First-principles data

CdSnSb₂ (R3m), (112̄0)-oriented surface, 9.3 Å film
functional: PBE
ionization potential: 4.51 eV

SiGe (R3̄m), (101̄0)-oriented surface, 3.4 Å film, hydrogen-capped
functional: PBEsol
ionization potential: 5.18 eV